Computed values

1. GaAl2AsSb2 [P3m1]: PET-OMat-S+D3(BJ) (machine-learned potential) shear modulus (Hill average) 31.28 GPa, Young's modulus (Hill average) 79.43 GPa, elastic constant C11 105.3 GPa, elastic constant C12 37.40 GPa, elastic constant C13 29.25 GPa, elastic constant C33 115.2 GPa
2. Ag$_{2}$In$_{2}$Te$_{3}$Se [Fmm2]: MACE-MPA-0 (machine-learned potential) shear modulus (Hill average) 11.33 GPa, Young's modulus (Hill average) 30.84 GPa, highest zone-centre vibration of the computed cell 169.1 cm⁻¹, energy of mixing from AgInTe2 and AgInSe2 in the P-4m2 structure 0.586 meV/atom, Poisson's ratio (Hill average) 0.360, longitudinal speed of sound in a polycrystal 3.040 km/s
3. InGaSb$_{2}$ [P3m1]: PET-MAD-S 1.6 (machine-learned potential) shear modulus (Hill average) 24.62 GPa, Young's modulus (Hill average) 62.35 GPa, elastic constant C11 79.66 GPa, elastic constant C12 29.91 GPa, elastic constant C13 21.43 GPa, elastic constant C33 95.42 GPa
4. alpha-aluminum: EAM (force field) shear modulus (Hill average) 25.66 GPa, Young's modulus (Hill average) 69.07 GPa, elastic constant C11 104.6 GPa, elastic constant C12 59.95 GPa, elastic constant C44 28.15 GPa, Poisson's ratio (Hill average) 0.346 [experiment: shear modulus = 25 GPa (fcc, 298 K), Young's modulus = 69 GPa (wire), C11 = 108 GPa (fcc, single crystal, 298 K), C12 = 61.3 GPa (fcc), C44 = 28.5 GPa (fcc), Poisson's ratio = 0.34 (face-centered cubic)]
5. FeCoB2 [Amm2]: MACE-MPA-0 (machine-learned potential) shear modulus (Hill average) 150.6 GPa, Young's modulus (Hill average) 375.0 GPa, Poisson's ratio (Hill average) 0.245, longitudinal speed of sound in a polycrystal 7.840 km/s, transverse speed of sound in a polycrystal 4.556 km/s, elastic Debye temperature 758.8 K
6. PbFCl-type CaFCl: PBE shear modulus (Hill average) 22.34 GPa, Young's modulus (Hill average) 57.74 GPa, elastic constant C11 95.64 GPa, elastic constant C12 32.08 GPa, elastic constant C13 38.80 GPa, elastic constant C33 42.72 GPa
7. Si8Ge3C5 [I-4m2]: MACE-MPA-0 (machine-learned potential) shear modulus (Hill average) 53.20 GPa, Young's modulus (Hill average) 140.8 GPa, highest zone-centre vibration of the computed cell 629.4 cm⁻¹, Poisson's ratio (Hill average) 0.324, Vickers hardness (empirical estimate) 8.033 GPa, longitudinal speed of sound in a polycrystal 7.378 km/s
8. Al$_{2}$GaTe$_{2}$S$_{2}$ [Pm]: PET-OMat-S (machine-learned potential) shear modulus (Hill average) 14.04 GPa, Young's modulus (Hill average) 35.31 GPa, highest zone-centre vibration of the computed cell 468.7 cm⁻¹, Poisson's ratio (Hill average) 0.257, longitudinal speed of sound in a polycrystal 3.292 km/s, transverse speed of sound in a polycrystal 1.882 km/s
9. fcc silver: PET-MAD-S 1.6 (machine-learned potential) shear modulus (Hill average) 30.06 GPa, Young's modulus (Hill average) 80.57 GPa, elastic constant C11 107.1 GPa, elastic constant C12 72.35 GPa, elastic constant C44 43.40 GPa, Poisson's ratio (Hill average) 0.340 [experiment: shear modulus = 30.3 GPa (fcc), Young's modulus = 75.8 GPa (fcc), C11 = 124 GPa (single crystal, 300 K), C12 = 93.4 GPa (single crystal, 293 K), C44 = 46.1 GPa (single crystal), Poisson's ratio = 0.367 (fcc)]
10. TiSiC$_{2}$ [P3m1]: PET-OMat-S (machine-learned potential) shear modulus (Hill average) 79.39 GPa, Young's modulus (Hill average) 206.9 GPa, elastic constant C11 323.6 GPa, elastic constant C12 104.3 GPa, elastic constant C13 97.57 GPa, elastic constant C33 330.2 GPa
11. sodium tellurite (Na$_{2}$TeO$_{3}$) [P$\bar{3}$]: PBEsol (remark: doubtful) shear modulus (Hill average) 17.82 GPa, Young's modulus (Hill average) 46.15 GPa, Poisson's ratio (Hill average) 0.295, longitudinal speed of sound in a polycrystal 3.877 km/s, transverse speed of sound in a polycrystal 2.090 km/s, elastic Debye temperature 281.4 K
12. YScIn$_{2}$N$_{4}$ [P2/m]: LDA shear modulus (Hill average) 103.6 GPa, Young's modulus (Hill average) 264.2 GPa, Poisson's ratio (Hill average) 0.276, longitudinal speed of sound in a polycrystal 6.887 km/s, transverse speed of sound in a polycrystal 3.833 km/s, elastic Debye temperature 549.7 K
13. InGa$_{3}$Sb$_{4}$ [P$\bar{4}$3m]: PBE (remark: doubtful: the k-mesh, or the interpolation on it, may be too coarse) shear modulus (Hill average) 17.38 GPa, Young's modulus (Hill average) 45.87 GPa, Poisson's ratio (Hill average) 0.320, Vickers hardness (empirical estimate) 2.624 GPa, longitudinal speed of sound in a polycrystal 3.510 km/s, transverse speed of sound in a polycrystal 1.807 km/s
14. Ti$_{2}$Co$_{4}$AgAl [Cmmm]: PET-OMat-S (machine-learned potential) shear modulus (Hill average) 67.12 GPa, Young's modulus (Hill average) 176.4 GPa
15. LuTaO4 [C2/m]: SevenNet-0 (machine-learned potential) shear modulus (Hill average) 45.88 GPa, Young's modulus (Hill average) 125.0 GPa, Poisson's ratio (Hill average) 0.362, longitudinal speed of sound in a polycrystal 5.229 km/s, transverse speed of sound in a polycrystal 2.430 km/s, elastic Debye temperature 330.7 K
16. ZrSnGeSi$_{3}$N$_{8}$ [R3m]: PET-MAD-S 1.6 (machine-learned potential) shear modulus (Hill average) 139.4 GPa, Young's modulus (Hill average) 348.3 GPa, elastic constant C11 442.6 GPa, elastic constant C12 143.3 GPa, elastic constant C13 112.4 GPa, elastic constant C33 465.2 GPa
17. InGaO$_{3}$ [R3c]: PBEsol shear modulus (Hill average) 75.03 GPa, Young's modulus (Hill average) 196.9 GPa, elastic constant C11 323.9 GPa, elastic constant C12 158.0 GPa, elastic constant C13 104.1 GPa, elastic constant C33 234.5 GPa
18. Sc2PdCdZn2 [Amm2]: PET-OMAD-S (machine-learned potential) shear modulus (Hill average) 42.40 GPa, Young's modulus (Hill average) 111.3 GPa, highest zone-centre vibration of the computed cell 277.9 cm⁻¹
19. InGa3AlP4As [Cm]: GFN1-xTB (tight binding) shear modulus (Hill average) 35.28 GPa, Young's modulus (Hill average) 90.48 GPa, highest zone-centre vibration of the computed cell 406.3 cm⁻¹, Poisson's ratio (Hill average) 0.282, Vickers hardness (empirical estimate) 5.327 GPa, longitudinal speed of sound in a polycrystal 5.393 km/s
20. SnSi$_{4}$C$_{3}$Ge$_{2}$ [Cm]: PET-OMat-S (machine-learned potential) shear modulus (Hill average) 56.88 GPa, Young's modulus (Hill average) 142.5 GPa, Poisson's ratio (Hill average) 0.253
21. Y$_{4}$PS$_{3}$ [Pm$\bar{3}$m]: SevenNet-0 (machine-learned potential) shear modulus (Hill average) 35.40 GPa, Young's modulus (Hill average) 93.96 GPa, highest zone-centre vibration of the computed cell 276.0 cm⁻¹, energy of mixing from YS and YP in the Fm-3m structure -59.51 meV/atom
22. ZnCdO$_{2}$ [P$\bar{4}$m2]: r2SCAN shear modulus (Hill average) 25.18 GPa, Young's modulus (Hill average) 70.84 GPa, energy of mixing from ZnO and CdO in the F-43m structure 22.76 meV/atom, Poisson's ratio (Hill average) 0.407, longitudinal speed of sound in a polycrystal 5.052 km/s, transverse speed of sound in a polycrystal 2.002 km/s
23. WMoSi$_{4}$ [Cmmm]: SevenNet-0 (machine-learned potential) shear modulus (Hill average) 60.50 GPa, Young's modulus (Hill average) 165.8 GPa
24. ZrTiV$_{2}$Co$_{4}$Si$_{4}$ [Pm]: MACE-MPA-0 (machine-learned potential) shear modulus (Hill average) 85.42 GPa, Young's modulus (Hill average) 222.8 GPa, highest zone-centre vibration of the computed cell 413.1 cm⁻¹, energy of mixing from TiVCo2Si2 and ZrVCo2Si2 in the Pmn21 structure -0.072 meV/atom, Poisson's ratio (Hill average) 0.304, longitudinal speed of sound in a polycrystal 6.980 km/s
25. Sn6Ge8Si5C [Pm]: SevenNet-0 (machine-learned potential) shear modulus (Hill average) 18.03 GPa, Young's modulus (Hill average) 48.83 GPa, highest zone-centre vibration of the computed cell 523.6 cm⁻¹, energy of mixing from Sn3Ge4Si3 and Sn3Ge4C3 in the R3m structure 29.36 meV/atom, Poisson's ratio (Hill average) 0.354, Vickers hardness (empirical estimate) 2.723 GPa
26. Fe$_{3}$Ni$_{2}$ [C2/m]: EAM (force field) shear modulus (Hill average) 50.37 GPa, Young's modulus (Hill average) 135.6 GPa, Poisson's ratio (Hill average) 0.346, longitudinal speed of sound in a polycrystal 5.118 km/s, transverse speed of sound in a polycrystal 2.485 km/s, elastic Debye temperature 367.2 K [experiment: Fe0.60Ni0.40 (alloy, Fm-3m): shear modulus = 72 GPa (paramagnetic-state modulus)]
27. Mg$_{3}$Cu$_{2}$Ag$_{3}$ [C222]: PET-OMAD-S (machine-learned potential) shear modulus (Hill average) 29.29 GPa, Young's modulus (Hill average) 78.49 GPa, highest zone-centre vibration of the computed cell 319.3 cm⁻¹, energy of mixing from Mg3Cu5 and Mg3Ag5 in the C222 structure 21.86 meV/atom, Poisson's ratio (Hill average) 0.340, longitudinal speed of sound in a polycrystal 4.209 km/s
28. Rh$_{2}$CdPb$_{3}$ [Fmm2]: MACE-MPA-0 (machine-learned potential) shear modulus (Hill average) 26.61 GPa, Young's modulus (Hill average) 71.58 GPa
29. HfZrCN [P3m1]: PET-MAD-S 1.6 (machine-learned potential) shear modulus (Hill average) 141.4 GPa, Young's modulus (Hill average) 349.8 GPa, elastic constant C11 440.3 GPa, elastic constant C12 114.2 GPa, elastic constant C13 96.80 GPa, elastic constant C33 501.0 GPa
30. Th$_{2}$Ag [I4/mcm]: PET-MAD-S 1.6 (machine-learned potential) shear modulus (Hill average) 24.71 GPa, Young's modulus (Hill average) 66.52 GPa, elastic constant C11 106.5 GPa, elastic constant C12 61.74 GPa, elastic constant C13 47.11 GPa, elastic constant C33 123.0 GPa
31. bismuth(III) selenide (Bi$_{2}$Se$_{3}$) [C2/m]: PBE+D3(BJ) shear modulus (Hill average) 23.82 GPa, Young's modulus (Hill average) 59.18 GPa [experiment: Bi2Se3 (R-3m): Young's modulus = 110.2 GPa (Se-deficient, Bi-rich, c-axis-oriented film on InP(111), nanoindentation)]
32. SnPbSi$_{3}$CGe$_{4}$ [Cm]: PET-MAD-S 1.6 (machine-learned potential) shear modulus (Hill average) 37.16 GPa, Young's modulus (Hill average) 95.07 GPa, highest zone-centre vibration of the computed cell 690.4 cm⁻¹